optB88-vdW//rev-vdW-DF2 predicts that the reaction Mo((CH3)3CN)2(N(CH3)2)2* → Mo((CH3)3CN)2(CH3NCH2)(N(CH3)2)* + H* on Mo(321) precovered with 7.8 O per nm² (1.67 nm² cell) (remark: the same calculation in rev-vdW-DF2 missed its lab check on clean surfaces' barriers; the layer rearranges into a higher form than its reference, and a lower one may exist; the clean surface's value is doubtful) has an E<sub>TS</sub>(covered) − E<sub>TS</sub>(clean), both relative to the gas phase of 2.07 eV. r²SCAN+rVV10//rev-vdW-DF2 gives the reaction CH3C(CH2)N* → CH3CN* + CH2* on Si-terminated CoSi2(111) precovered with 5.4 N per nm² (1.12 nm² cell) (remark: the same calculation in rev-vdW-DF2 missed its lab check on clean surfaces' barriers; the layer has a lower arrangement that the search missed; the barrier may be too high, as the path starts above the reactants' lowest state; the surface itself rearranges; may include a further rebuilding of the surface; the layer is metastable) an E<sub>TS</sub>(covered) − E<sub>TS</sub>(clean), both relative to the gas phase of 0.27 eV. optB88-vdW//rev-vdW-DF2 gives the dissociation of adsorbed SiH(CH<sub>3</sub>)<sub>3</sub> into adsorbed Si(CH<sub>3</sub>)<sub>3</sub> and H on O-precovered Ru(0001) (9.8 O atoms per nm²) (1.02 nm² of surface per periodic cell) (remark: the same calculation in rev-vdW-DF2 missed its lab check on clean surfaces' barriers; the clean surface's value is doubtful; it binds differently on the clean surface) an E<sub>TS</sub>(covered) − E<sub>TS</sub>(clean), both relative to the gas phase of -0.71 eV. optB88-vdW//rev-vdW-DF2 predicts that the step IrCl3* + B* → IrCl2* + BCl* on Ir(111) with a preadsorbed B coverage of 21.3 nm⁻² (1.03 nm² surface supercell) (remark: the same calculation in rev-vdW-DF2 missed its lab check on clean surfaces' barriers; the saddle has no imaginary mode on a rigid slab; the surface itself rearranges; the layer rearranges into a higher form than its reference, and a lower one may exist; the search may have missed a lower arrangement of the layer; the barrier may be too low, as DFT didn't follow the whole path; the clean surface's value is doubtful) has an E<sub>TS</sub>(covered) − E<sub>TS</sub>(clean), both relative to the gas phase of -0.75 eV.